Simulation summary

| Crystal | System | Method | Remark | Result |
|---|---|---|---|---|
| Si(100)-(2×1) slab fully Cl-capped at the dimers, one Cl per dimer atom | etch step (*Si)GeCl3 + *Si-Cl → *Si-*Si + GeCl4(g), where the two that stay were already bonded before the step (GeCl4 leaving, with a neighbour's Cl; once the site has reacted with 2 Cl2; Ge in place of the reacting Si atom), 1.18 nm² supercell | HSE06-D3(BJ)//r2SCAN+rVV10 | r2SCAN+rVV10 missed its lab check on barriers; includes the strain of a crowded layer | activation energy from an intermediate 0.48 eV; barrier for the reverse step, starting from an intermediate 0.36 eV; overall barrier including desorption (largest rise from any state to a later one) 0.48 eV |
| amorphous SiO2 with 4.1 OH per nm² | etch step (*O)SiF3 + HF(g) + NH3(g) → *OH + NH3(g) + SiF4(g) (HF breaking the last Si-O back bond, with NH3 as the proton's relay; once the site has reacted with 2 HF), at a site where one Si atom starts bonded to F at 1.56, F at 1.57, F at 1.57, O at 1.60 Å, 1.45 nm² cell | r2SCAN+rVV10 | this method missed its lab check on barriers; one patch of a glass that a learned potential made; one site of one small amorphous model; the surface is metastable, as it has a lower form | activation energy from an intermediate 0.61 eV; E<sub>TS</sub> relative to the separated reactants -1.09 eV; barrier for the reverse step, starting from an intermediate 0.53 eV; overall barrier including desorption (largest rise from any state to a later one) 1.49 eV |